Simulation summary

| Crystal | System | Method | Remark | Result |
|---|---|---|---|---|
| amorphous SiO<sub>2</sub> with 4.1×10¹⁴ OH/cm² | reaction O-H* + HfCl4 → O-HfCl3* + HCl at a full inhibitor layer of methanesulfonic acid (bound by MeSO3H + OH* → CH3SO3* + H2O; 3.4 per nm²), 1.45 nm² periodic slab model | r²SCAN+rVV10 | one patch of a glass that a learned potential made; the slab has a lower form | reacting H-Cl distance at the transition state 1.32 Å; reacting Hf-O distance at the transition state 2.16 Å; reacting O-H distance at the transition state 1.76 Å; reacting Hf-Cl distance at the transition state 2.80 Å |
| amorphous Al<sub>2</sub>O<sub>3</sub> with 7.2×10¹⁴ OH/cm² | reaction O-H* + WCl5 → O-WCl4* + HCl at a full inhibitor layer of bis(dimethylamino)dimethylsilane (bound by SiMe2(NMe2)2 + H* → SiC4H12N* + C2H7N; 1.8 per nm²), 1.11 nm² periodic slab model | r²SCAN+rVV10 | one patch of a glass that a learned potential made; the slab has a lower form | reacting H-Cl distance at the transition state 1.51 Å; reacting W-O distance at the transition state 1.87 Å; reacting O-H distance at the transition state 1.27 Å; reacting W-Cl distance at the transition state 2.63 Å |
| amorphous HfO<sub>2</sub> with 6.7×10¹⁴ OH/cm² | reaction O-H* + MoCl5 → O-MoCl4* + HCl at a full inhibitor layer of aniline (bound by aniline + OH* → C6H6N* + H2O; 4.2 per nm²), less one molecule per cell,, 1.19 nm² periodic slab model | r²SCAN+rVV10 | one patch of a glass that a learned potential made | reacting H-Cl distance at the transition state 1.61 Å; reacting Mo-O distance at the transition state (shorter of two) 2.01 Å; reacting Mo-O distance at the transition state (longer of two) 2.11 Å; reacting O-H distance at the transition state 1.13 Å; reacting Mo-Cl distance at the transition state 3.28 Å |
| amorphous Si<sub>3</sub>N<sub>4</sub> with 4.3×10¹⁴ cm⁻² NH<sub>2</sub> and 4.3×10¹⁴ cm⁻² NH | reaction [C2H4S2]H* + MoCl5 → [C2H4S2]MoCl4* + HCl at a full inhibitor layer of 1,2-ethanedithiol (bound by ethanedithiol + NH2* → C2H5S2* + NH3; 3.4 per nm²), 1.16 nm² periodic slab model | r²SCAN+rVV10 | one patch of a glass that a learned potential made; the reference layer relaxed to a lower form; the slab has a lower form | reacting H-Cl distance at the transition state 1.51 Å; reacting Mo-S distance at the transition state 2.50 Å; reacting S-H distance at the transition state 1.66 Å; reacting Mo-Cl distance at the transition state 2.68 Å |